Calculated properties

| formula | space group | case | experimental value | method | remark | result |
|---|---|---|---|---|---|---|
| beta-Y2Si2O7 | - | (110) surface plane, film 5.4 angstroms in thickness | - | DFT (PBEsol) | - | ionization potential 6.16 eV |
| HfTiSi4 | Amm2 | (010) surface, 3.6 Å film | - | DFT (r2SCAN) | - | DOS within ~0.2 eV of EF 0.803 states/eV per atom |
| MoW3S3Se5 | P3m1 | Sb incorporated on the Se sublattice (site 4 of 5), 1 out of 15 | - | PBE+D3(BJ) | - | energy of substitution 2.12 eV |
| HfSSe | P3m1 | 2D form, 3 ML | - | r²SCAN+rVV10 | - | energy of cleavage 0.31 J/m^2 |
| Nb2ZrHfO8 | Pm | neutral O-site vacancy (next to 3 Nb and 1 Zr), 24-site supercell | - | DFT (PBEsol) | - | DOS within ~0.4 eV of EF 0.400 states/eV per atom |
| Ga4In2PSb3As2 | Pm | - | - | DFT (PBE) | - | formation energy referenced to the Pm phases of In2Ga4PAs5 and In2Ga4PSb5 26.63 meV/atom |
| Al2CoRu | Fm-3m | (110) surface plane, film 6.2 angstroms in thickness | - | DFT (PBEsol) | - | calculated E_gap 0.00 eV |
| L10 PtCo | P4/mmm | (110) surface plane, film 9.5 angstroms in thickness | - | MEAM (force field) | - | surface energy γ 2.38 J/m^2 |
| PdPt3Si4 | Pm | Ga incorporated on the Si sublattice (site 3 of 4), 1 out of 16 | - | DFT (PBEsol) | - | DOS within ~0.4 eV of EF 0.245 states/eV per atom |
| Na3AgS2 | Ibam | neutral S-on-Ag antisite, 24-atom cell, from the pure elements | - | DFT (PBEsol) | - | defect formation enthalpy ΔHf 1.16 eV |
| AlGaIn2P4 | R3m | neutral Al on the In site (site 2 of 2), supercell size: 32 atoms, reference: pure elements | - | DFT (r2SCAN) | - | defect formation enthalpy ΔHf -0.84 eV |
| MoTiN2 | P-3m1 | (10-10) surface plane, film 12.3 angstroms in thickness | - | MACE-MPA-0 (machine-learned potential) | - | surface energy γ 1.10 J/m^2 |
| ordered In0.5Ga0.5Se | P3m1 | 2D form, 2 ML | - | PBE+D3(BJ) | doubtful | ionization potential 5.73 eV |
| ordered Ga0.5Al0.5N | P3m1 | - | - | DFT (PBEsol) | - | a 3.147 Å; c-axis lattice parameter 5.096 Å; mass per unit volume 4.739 g/cc; average distance from each atom to its closest neighbor 1.909 Å; mean nearest-neighbour (NN) distance of aluminum for a coordination number of 4 1.904 Å |
| SnZrS4 | P2/m | 2D form, 1L nanosheet | - | hybrid DFT (HSE06) | - | calculated E_gap 1.16 eV |
| rhombohedral Sb2Se3 | R-3m | - | Sb2Se3 (orthorhombic, Pnma): band gap 1.2 eV (0 K, approximate) | revPBE | - | calculated E_gap 0.00 eV |
| ordered Sn1.5Ge1.5N4 | P-6 | - | - | DFT (PBEsol) | - | V/N 14.2 A^3/atom |
| VSe2 | - | 2D form | - | DFT (PBE) | - | DOS within ~0.4 eV of EF 0.595 states/eV per atom; spin polarization around the Fermi energy 7.50 %; maximum local spin moment 0.682 μB |
| zinc-blende CdS | F-43m | (110) surface plane, film 10.3 angstroms in thickness | CdS (phase not stated): ionisation energy 6.7 eV (single crystal, (110) face, 1x1 surface) | PW91 | - | ionization potential 5.98 eV |
| MnNa2Cl4 | Pbam | neutral Na-site vacancy, 28-site supercell | - | AM05 | - | calculated largest energy gap near the Fermi level 1.463 eV; calculated HOMO-LUMO energy gap ΔEHL 0.000 eV |
| NbTaNaKO6 | Pmmm | - | - | DFT (PBE) | doubtful | effective mass of electrons 0.41 m0 |
| ordered W0.5Mo0.5O3 | Pm | 2D form, 2 ML | - | DFT-LDA | doubtful | ionization potential 9.07 eV |
| ordered BeBr0.5Cl1.5 | Cm | - | - | DFT-LDA | doubtful: it includes the strain energy of another functional's geometry | formation energy referenced to the Ibam phases of BeCl2 and BeBr2 4.879 meV/atom |
| Sn2CuAg5 | Pm | - | - | MACE-MPA-0 (machine-learned potential) | - | polycrystalline shear modulus in the Voigt-Reuss-Hill approximation 17.29 GPa; VRH Young's modulus 47.80 GPa; Poisson's ratio (Voigt–Reuss–Hill average) 0.383 |